{"formula": "chalcopyrite CdGeP2", "case": "+4.5% biaxial strain in the (001) plane, other dimensions held", "xc": "CHGNet 0.3.0 (machine-learned potential)", "energy relative to the unstrained structure [meV/atom]": 28.55, "mean biaxial stress (tension positive) [GPa]": 4.137}
{"formula": "AgBC4PN3", "sg": "R3m, no. 160", "case": "-2.4% uniaxial strain along [11-20]", "xc": "r2SCAN+D3(BJ)", "remark": "doubtful", "mh* (harmonic average over directions) [m_e]": 2.185}
{"formula": "Mo3Re2V2", "sg": "C2/m, no. 12", "xc": "r²SCAN", "density of states N(E) averaged over approximately EF ± 0.2 eV [states/eV per atom]": 0.571}
{"formula": "GeBi2S2Te2", "sg": "Imm2, no. 44", "case": "at 4 GPa", "xc": "r²SCAN", "atomic volume [Å3/atom]": 27.8}
{"formula": "Ti2WNbTe8", "sg": "Pmm2, no. 25", "xc": "MS0", "remark": "doubtful: it includes the strain energy of another functional's geometry", "formation enthalpy [eV/atom]": -0.44}
{"formula": "GaCo5C2", "sg": "Immm, no. 71", "case": "+1% biaxial strain in the (001) plane, other dimensions held", "xc": "HSE", "density of states N(E) averaged over approximately EF ± 0.4 eV [states/eV per atom]": 0.250, "electron spin polarization in an energy window around EF [%]": -3.56, "maximum site-projected spin moment [Bohr magnetons]": 2.013}
{"formula": "TaV2C", "sg": "Cmcm", "xc": "GGA-PBEsol", "formation enthalpy [eV/atom]": -0.42}
{"formula": "V4S2Te3Se3", "sg": "Pm, no. 6", "xc": "LDA", "calculated band-gap energy [eV]": 0.00}
{"formula": "ordered Sn0.375Ge0.625", "sg": "P-43m, no. 215", "xc": "GFN1-xTB (tight binding)", "atomic volume [Å3/atom]": 27.1}
{"formula": "Pb2Hg2SeTe3", "sg": "P-4m2", "xc": "GGA-PBEsol", "atomic volume [Å3/atom]": 38.2}
{"formula": "AlNi12As3", "sg": "P4/mmm, no. 123", "xc": "r²SCAN", "elastic stiffness c33 [GPa]": 288.1, "elastic stiffness c44 [GPa]": 95.37, "isotropic Poisson ratio (VRH)": 0.323, "longitudinal wave velocity of the polycrystalline aggregate [km s⁻¹]": 5.930, "isotropic aggregate VS [km s⁻¹]": 3.031, "Debye characteristic temperature from elastic data [K]": 453.0}
{"formula": "Mo3Pd", "sg": "Pm-3n", "xc": "LDA", "density of states N(E) averaged over approximately EF ± 0.2 eV [states/eV per atom]": 1.005}
{"formula": "Cs2LiBiCl6", "sg": "Fm-3m", "case": "on the lattice of Cs2LiInCl6", "xc": "HSE", "calculated smallest valence-to-conduction band gap at the same k-point [eV]": 4.993, "Hill-averaged shear modulus GH [GPa]": 14.11, "polycrystalline Young's modulus (Hill) [GPa]": 36.59, "elastic stiffness c11 [GPa]": 48.15, "elastic stiffness c12 [GPa]": 20.95, "elastic stiffness c44 [GPa]": 14.45}
{"formula": "C15 Rh2Pu", "xc": "GGA-PBEsol", "net magnetization [μB/atom]": 1.57}
{"formula": "CdRb2GeTe4", "sg": "I-42m, no. 121", "xc": "CAM-B3LYP", "calculated band-gap energy [eV]": 4.02}
{"formula": "TeAsBr", "sg": "P3m1, no. 156", "xc": "rev-vdW-DF2", "remark": "without LO-TO splitting", "highest Γ-point phonon frequency [1/cm]": 228}
{"formula": "ZrNa2SeO6", "sg": "R-3, no. 148", "case": "-1% biaxial strain in the (0001) plane", "xc": "HSE", "strain perpendicular to the (0001) plane [%]": 0.730}
{"formula": "Ge3SSe5", "sg": "P31m, no. 157", "xc": "rev-vdW-DF2", "elastic stiffness c44 [GPa]": 8.58, "isotropic Poisson ratio (VRH)": 0.290}
{"formula": "Y2Mn2Ga2B", "sg": "C2/m", "case": "+0.5% biaxial strain in the (100) plane", "xc": "r²SCAN", "atomic volume [Å3/atom]": 16.8}
{"formula": "NbMoCr3C2", "sg": "Cm", "case": "+2% uniaxial strain along [001]", "xc": "r²SCAN", "a [Å]": 8.510, "unit-cell edge length b [Å]": 2.904, "c lattice constant [Å]": 6.768, "ρ_calc [g cm⁻³]": 8.106, "average nearest-neighbor distance ⟨dNN⟩ [Å]": 2.124, "shortest Cr nearest-neighbour distance [Å]": 2.027}
{"formula": "NbO-type MoN", "xc": "HSE", "density of states N(E) averaged over approximately EF ± 0.2 eV [states/eV per atom]": 0.272}
{"formula": "CdNa2CsF5", "sg": "Immm, no. 71", "xc": "LDA", "formation enthalpy [eV/atom]": -2.65}
{"formula": "In4Ga3As4Sb3", "sg": "R3m, no. 160", "case": "-2% biaxial strain in the (0001) plane", "xc": "GGA-PBEsol", "atomic volume [Å3/atom]": 27.6}
{"formula": "Al5Ni4Co", "sg": "P3m1, no. 156", "case": "at 2 GPa", "xc": "HSE", "density of states N(E) averaged over approximately EF ± 0.2 eV [states/eV per atom]": 0.298, "electron spin polarization in an energy window around EF [%]": -15.81, "maximum site-projected spin moment [Bohr magnetons]": 1.878}